compound & system & functional & attractive force drawing H back to the surface after 1.9 fs [eV/Å] & attractive force drawing H back to the surface after 4.7 fs [eV/Å] & attractive force drawing H back to the surface after 12.92 fs [eV/Å] & attractive force drawing H back to the surface after 22.79 fs [eV/Å] \\
\hline
initially bare β-Si3N4(10-10), then modified (added HF: 0.8 per nm²) & recoil ejection of H from the surface, kick along the outward normal to the H atom, which has 1 H-N bond to the surface and lies 1.33 Å below the highest atom, 1.32 nm² cell at 0 K, one trajectory after a recoil of 4.832 eV & r2SCAN molecular dynamics & 5.13 & 4.30 & -0.01 & 0.03 \\